DFT results

NZr (P6$_{3}$/mmc, No. 194) by DFT (r2SCAN) → decomposition energy ΔE$_{d}$ (compound minus competing phases) -92 meV per atom, total DOS at the Fermi energy 0.10 per eV per atom
MoW$_{6}$(0001) (R$\bar{3}$m, No. 166) by r²SCAN+D4 → surface formation energy 3.98 J m⁻²
BaBi$_{4}$CsO$_{12}$Rb$_{2}$ (P4/mmm, No. 123) by r²SCAN+rVV10 → shear modulus μ 83 GPa, E-modulus 203 GPa
NO$_{2}$SrTa (Cc, No. 9) by r²SCANh → formation enthalpy -2.69 eV/atom
Ni5O8 (R-3m), temperature: 300 by r²SCAN+U → r2SCAN+U BTE 4ph share of heat-carrying phonon scattering at T = 300 K 2.9 %, Λ$_{50}$ (r2SCAN+U phonon BTE, 300 K) 78.3 nm
I$_{2}$MgN$_{2}$Zn$_{3}$ (Pbca, No. 61), temperature: 300 by Boltzmann equation in PET-MAD, on a structure that the potential relaxed and DFT didn't → ratio of coherences' conductivity κ$_{C}$ to total lattice thermal conductivity at 300 K (Boltzmann equation, machine-learned force field) 40.83 %, fractional four-phonon scattering rate Γ$_{4}$/Γ$_{tot}$ of heat-carrying phonons at 300 K from the Boltzmann transport equation (BTE) using an ML interatomic potential 18.3 %, thermal-conductivity-weighted median phonon mean free path at 300 K from the BTE with a machine-learning interatomic potential 2.7 nm, a-axis lattice thermal conductivity at 300 K (BTE, machine-learned potential) 1.27 W/m-K, lattice thermal conductivity along the b axis at 300 K from the Boltzmann transport equation with a machine-learning potential 0.86 W/m-K, lattice thermal conductivity κ$_{L}$ in the c direction at 300 K from the phonon BTE with a machine learning interatomic potential 0.67 W/m-K
SiTe2 (P21/c) by DFT (r2SCAN) → density 4.58 g/cm3, decomposition energy ΔE$_{d}$ (compound minus competing phases) 5 meV per atom, cohesive energy per atom 3.17 eV/atom [measured: SiTe2 (phase not stated): density 4.39 g/cm³]
AgCu$_{3}$O$_{2}$ (R$\bar{3}$m, No. 166) by r²SCAN+U → formation enthalpy -0.50 eV/atom